[HSE] ordered Ga0.125Al0.875N in #8, phosphorus-on-gallium substitution (PGa), an ordered alloy: nearest-neighbour P–N distance, charge state -2 = 1.82 angstrom, magnitude of the P displacement from its lattice site for defect charge -2 = 0.58 angstrom